| Compound | Space group | System | Functional | Result | measured |
|---|---|---|---|---|---|
| MoSiO2 | #156 | - | r²SCAN+rVV10 | lattice constant a 2.741 Å; lattice constant c 7.043 Å; density 5.655 g/cm³; mean distance to the nearest neighbour 1.888 Å; shortest distance from Si to its first shell of neighbours 1.720 Å; longest distance from Si to its first shell of neighbours 1.720 Å | - |
| Cu2B2S3Se | #7 | - | r2SCAN meta-GGA | lattice constant a 5.785 Å; lattice constant b 7.167 Å; lattice constant c 5.855 Å; density 4.567 g/cm³; mean distance to the nearest neighbour 2.034 Å; β of the conventional cell 104.0 ° | - |
| MnFe4Co2Ni | #139 | - | DFT (PBEsol) | lattice constant a 5.608 Å; lattice constant c 5.608 Å; density 8.566 g/cm³; mean distance to the nearest neighbour 2.428 Å | - |
| Zr2Sn3Se10 | #12 | uniaxial strain ε = -1.6% along [010] | r²SCAN+D3(BJ) | lattice constant a 14.13 Å; lattice constant b 3.744 Å; lattice constant c 14.74 Å; density 5.663 g/cm³; mean distance to the nearest neighbour 2.670 Å; shortest distance from Zr to its first shell of neighbours 2.645 Å | - |
| ScIn3C3 | P63/mmc | - | DFT (PBEsol) | lattice constant a 3.642 Å; lattice constant c 18.47 Å; density 6.659 g/cm³; mean distance to the nearest neighbour 2.265 Å | - |
| Sc3YN2 | #194 | - | r2SCAN meta-GGA | lattice constant a 3.245 Å; lattice constant c 22.26 Å; density 4.120 g/cm³; mean distance to the nearest neighbour 2.395 Å; shortest distance from Sc to its first shell of neighbours 2.207 Å; longest distance from Sc to its first shell of neighbours 2.300 Å | - |
| Sc2Cu2Ga | P4/mbm | - | r2SCAN meta-GGA | lattice constant a 6.900 Å; lattice constant c 3.538 Å; density 5.653 g/cm³; mean distance to the nearest neighbour 2.583 Å; shortest distance from Ga to its first shell of neighbours 2.725 Å; longest distance from Ga to its first shell of neighbours 2.725 Å | - |
| Pd3S | #63 | - | r2SCAN meta-GGA | lattice constant a 7.358 Å; lattice constant b 5.354 Å; lattice constant c 6.406 Å; density 9.246 g/cm³; mean distance to the nearest neighbour 2.321 Å; shortest distance from S to its first shell of neighbours 2.301 Å | Pd3S (Ama2): density 9.58 g/cm³ (single crystal) |